r2SCAN+U run on Ni12LiCsSb2O18 in No. 1 finished: largest atomic magnetic moment = 1.67 μB, μ0M = 0.12 T, min(E_non-FM) − EFM = -66 meV per magnetic atom
r2SCAN+rVV10 run on Ga16AuNi7S32 in No. 12 finished: largest atomic magnetic moment = 1.41 μB, μ0M = 0.00 T, min(E_non-FM) − EFM = -18 meV per magnetic atom
r2SCAN+U run on GeMoO4 in No. 18 finished: largest atomic magnetic moment = 1.03 μB, μ0M = 0.00 T, min(E_non-FM) − EFM = -65.7 meV per magnetic atom
DFT-HSE06 run on NpV2O6 in C2/m finished: largest atomic magnetic moment = 2.64 μB, μ0M = 0.00 T, min(E_non-FM) − EFM = -2 meV per magnetic atom